Computed values

Calculations on an unsupported (101) nanosheet comprising 8 cationic layers of orthorhombic Pca21-HfO2 (c as polar axis, peroxo groups on both surfaces from 3 additional O per 36 Å² on each) with PBEsol on r2SCAN+rVV10 geometries (remark: not checked against measurements; it may have no barrier to the lower form; only metastable) yield an E_vac(P+ face) − E_vac(P− face) of -2.61 eV.